Calculated properties

Q: What does MACE-MPA-0 (machine-learned potential) give for ordered Zr0.25Ti0.75Se3 in Cm (remark: doubtful: it includes the strain energy of another functional's geometry)?
A: The energy relative to the composition-weighted average of ZrSe3 and TiSe3 in their P21/m forms is 6.882 meV atom⁻¹.